## wurtzite GaN, Tc on Ga's site, charge +2, spin 1, about C3v symmetry, nucleus: Ga with 4 N at 1.93 to 2.03 Å, 3.26 Å from the atom with the most spin, mean of 3 alike
hybrid DFT (HSE06) results
remark: the isotropic part lacks core polarization
isotropic ⁶⁹Ga hyperfine coupling a: 19.5 MHz
axial ⁶⁹Ga hyperfine coupling b (A∥ = a + 2b): 3.00 MHz